Computed values

Al3Ca2 (Cmcm)
functional: r2SCAN
photon-energy span of the hyperbolic band: 0.26 eV
CIELAB chroma: 5
lightness index L*: 81
a* (+ red, − green): 1
b* color value (+ yellow, − blue): 5
lowest principal plasma energy: 2.78 eV